Calculated properties

At the HSEsol level, Si substituting for Pt in L12 MnPt3 [Pm-3m] (1 in 24) (remark: doubtful) shows a density of states within about 0.4 eV of the Fermi level of 0.427 states/eV per atom.
According to r²SCAN, MgCu2In2S5 [Cm, #8] has a hole mass (harmonic mean over directions) of 0.770 m_e.
At the PBEsol level, the (11-20) surface of Mg4Ag3Ge [R-3m] (11.6 Å film) shows a work function of 4.00 eV.
According to rMS-RPBEl, neutral antisite Al on the Ga sublattice (AlGa) in SrGa2Al6 [P4/mmm, #123] (36-atom simulation cell) has a density of states within about 0.4 eV of the Fermi level of 0.411 states/eV per atom.